Computed values

LAK on r²SCAN geometries run on amorphous gallium-zinc oxide (2:1 Ga:Zn), O atom (bonded to 2 Ga and 2 Zn; 2.98 Å from the defect) at an O vacancy (charge +2; the missing O was bonded to 3 Ga; nearest metals Ga at 2.1 Å, Ga at 2.1 Å, Ga at 2.6 Å, Ga at 2.8 Å and Zn at 2.9 Å) (remark: such values missed their lab check; a learned potential made the glass) finished: nuclear quadrupole coupling constant C_Q of ¹⁷O = 2.17 MHz
LAK on r²SCAN geometries run on amorphous indium-zinc oxide (2:1 In:Zn), O atom (bonded to 3 In and 1 Zn at 1.94 to 2.20 Å), defect-free, quenched sample 6 (remark: such values missed their lab check; a learned potential made the glass) finished: nuclear quadrupole coupling constant C_Q of ¹⁷O = 2.10 MHz
HSE06 on r²SCAN geometries run on amorphous indium-gallium oxide (3:1 In:Ga), O atom (bonded to 3 In and 1 Ga; 3.64 Å from the defect) at an O vacancy (charge +2; the missing O was bonded to 3 In; nearest metals In at 2.2 Å, In at 2.3 Å, In at 2.4 Å, Ga at 3.6 Å and Ga at 3.8 Å) (remark: such values missed their lab check; a learned potential made the glass; includes a lasting rearrangement of the glass) finished: nuclear quadrupole coupling constant C_Q of ¹⁷O = 3.03 MHz
LAK on r²SCAN geometries run on a-In–Ga–Zn–O with cation ratio In:Ga:Zn = 1:3:6, O atom (bonded to 1 Ga and 2 Zn; 3.66 Å from the defect) at an O vacancy holding one H (charge -1; as H on metal; the missing O was bonded to 1 Ga and 3 Zn; nearest metals Zn at 1.5 Å, Ga at 1.7 Å, Zn at 2.0 Å, Zn at 2.3 Å and Ga at 3.4 Å) (remark: such values missed their lab check; a learned potential made the glass; metals trap two of the electrons, and in HSE06 such forms are almost never as stable as charge +1) finished: nuclear quadrupole coupling constant C_Q of ¹⁷O = 4.12 MHz